Computed values

AgO$_5$SnV (C2/c) by r2SCAN with spin–orbit coupling (remark: The undoped crystal's own electrons and holes change the coefficient by 10 μV/K or more up to 10¹⁸ per cm³ at 900 K, and the second set's often at heavier doping and lower temperature too. Those values hang on the gap, and on giving electrons and holes the same relaxation time. r2SCAN usually makes a gap too narrow. HSE06 gives these bands a gap of 2.76 eV; The holes are so heavy that they may hop rather than move in bands, which the calculation assumes) => undoped electrical conductivity over relaxation time along the best-conducting direction at 900 K 0.00088 ×10¹⁸ per Ω m s, second-largest eigenvalue of the σ/τ tensor at zero doping and 900 K 0.00087 ×10¹⁸ per Ω m s, σ/τ (no doping, third principal direction, T = 900 K) 0.00052 ×10¹⁸ per Ω m s
BaMg$_2$Sb$_2$ (P$\bar{3}$m1) by HSE06 with spin–orbit coupling => undoped electrical conductivity over relaxation time along the a axis at 600 K 0.00014 ×10¹⁸ per Ω m s, undoped electrical conductivity over relaxation time along the a axis at 900 K 0.011 ×10¹⁸ per Ω m s, intrinsic electrical conductivity in the c direction divided by the relaxation time at 600 K 5.9e-05 ×10¹⁸ per Ω m s, intrinsic electrical conductivity in the c direction divided by the relaxation time at 900 K 0.0045 ×10¹⁸ per Ω m s
B$_2$Rh$_6$Sn$_5$ (P$\bar{6}$2m) by r2SCAN with spin–orbit coupling (remark: The undoped crystal's own electrons and holes change the coefficient by 10 μV/K or more up to 10²¹ per cm³ at 300 K, up to 10²¹ at 600 K and up to 10²¹ at 900 K, and the second set's often at heavier doping and lower temperature too. Those values hang on the overlap, and on giving electrons and holes the same relaxation time. r2SCAN can close a real gap. HSE06 gives these bands no gap) => undoped electrical conductivity over relaxation time along the a axis at 300 K 210 ×10¹⁸ per Ω m s, undoped electrical conductivity over relaxation time along the a axis at 600 K 220 ×10¹⁸ per Ω m s, undoped electrical conductivity over relaxation time along the a axis at 900 K 220 ×10¹⁸ per Ω m s, intrinsic electrical conductivity in the c direction divided by the relaxation time at 300 K 260 ×10¹⁸ per Ω m s, intrinsic electrical conductivity in the c direction divided by the relaxation time at 600 K 270 ×10¹⁸ per Ω m s, intrinsic electrical conductivity in the c direction divided by the relaxation time at 900 K 280 ×10¹⁸ per Ω m s
Zn2GeSiAs4 (I-4) by r2SCAN with spin–orbit coupling (remark: The undoped crystal's own electrons and holes change the coefficient by 10 μV/K or more up to 10¹⁸ per cm³ at 900 K, and the second set's often at heavier doping and lower temperature too. Those values hang on the gap, and on giving electrons and holes the same relaxation time. r2SCAN usually makes a gap too narrow. HSE06 gives these bands a gap of 1.34 eV) => undoped electrical conductivity over relaxation time along the a axis at 600 K 0.00053 ×10¹⁸ per Ω m s, undoped electrical conductivity over relaxation time along the a axis at 900 K 0.022 ×10¹⁸ per Ω m s, intrinsic electrical conductivity in the c direction divided by the relaxation time at 600 K 0.00056 ×10¹⁸ per Ω m s, intrinsic electrical conductivity in the c direction divided by the relaxation time at 900 K 0.023 ×10¹⁸ per Ω m s